non-crystalline In-Ga oxide of metal composition In:Ga = 1:1, O atom (bonded to 4 In at 2.16 to 2.32 Å), quenched structure 4, no defects | LAK on r²SCAN geometries (remark: such values missed their lab check; a learned potential made the glass) | C_Q(¹⁷O): -1.86 MHz
low-density amorphous InGaZnO4 (5.53 g/cm³), O atom (bonded to 1 In, 1 Ga and 2 Zn at 1.86 to 2.20 Å), quenched structure 2, no defects | r²SCAN with semicore states (remark: such values missed their lab check; a learned potential made the glass) | C_Q(¹⁷O): 3.78 MHz
amorphous 4:1:1 indium-gallium-zinc oxide, O atom (bonded to 1 In, 1 Ga and 2 Zn; 3.20 Å from the defect) at an O vacancy holding one H (charge +1; as H on metal; the missing O was bonded to 3 In and 1 Zn; nearest metals In at 2.0 Å, In at 2.2 Å, Zn at 2.3 Å, In at 2.4 Å and Zn at 3.2 Å) | r2SCAN (remark: such values missed their lab check; a learned potential made the glass) | C_Q(¹⁷O): 2.20 MHz | electric field gradient asymmetry parameter: 0.73
amorphous In-Ga-Zn oxide (In:Ga:Zn = 2:1:1), O atom (bonded to 3 In and 1 Zn; 3.44 Å from the defect) at an O vacancy (charge 0; the missing O was bonded to 2 In, 1 Ga and 1 Zn; nearest metals Zn at 1.4 Å, In at 2.3 Å, In at 2.4 Å, Ga at 2.4 Å and Zn at 3.5 Å) | LAK on r²SCAN geometries (remark: such values missed their lab check; a learned potential made the glass; it may ionize in a larger cell) | C_Q(¹⁷O): 2.21 MHz